Simulation summary

Crystal & Symmetry & System & experiment & Theory & Remark & Result \\
\hline
HgZnSe2 & P63mc & - & - & PET-OMat-S (machine-learned potential) & without LO-TO splitting & highest Γ-point phonon frequency 213 cm^-1 \\
AuScO2 & P4/mmm & - & - & LDA & - & E_f -1.58 eV/atom \\
cubic rhenium ditelluride & Pa-3 & - & - & GGA-PBE & - & magnetic moment per atom 0.25 μB per atom \\
InScAsCl & R3m & - & - & r²SCAN & doubtful: it includes the strain energy of another functional's geometry & E_f -1.03 eV/atom \\
cubic hafnium(IV) selenide & Pa-3 & - & HfSe2 (P-3m1): band gap 1.13 eV (n-type) & optB88-vdW & doubtful: the gap is so narrow that the bands may be crossed or inverted & calculated band-gap energy 0.12 eV \\
rhombohedral cadmium metastannate & R32 & - & CdSnO3 (perovskite type, Pnma): density 7.615 g/cm³ (X-ray cell volume) & GGA-PBE & - & unit-cell edge length a 5.652 angstrom; c-axis lattice parameter 14.63 angstrom; crystallographic density Dx 6.871 g cm⁻³; average distance from each atom to its closest neighbor 2.139 angstrom; minimum first-shell coordination distance d_min of Cd 2.226 angstrom; maximum first-shell bond length around cadmium 2.512 angstrom \\
orthorhombic GaAl2N3 & Immm & +2% biaxial strain in the (001) plane & - & GGA-PBE & without LO-TO splitting & highest Γ-point phonon frequency 611 cm^-1 \\
monoclinic SnGeSi2O8 & C2 & - & - & GGA-PBE & - & unit-cell edge length a 7.273 angstrom; b-axis lattice constant 7.255 angstrom; c-axis lattice parameter 7.353 angstrom; crystallographic density Dx 3.214 g cm⁻³; average distance from each atom to its closest neighbor 1.683 angstrom; β (conventional cell) 90.04 degrees \\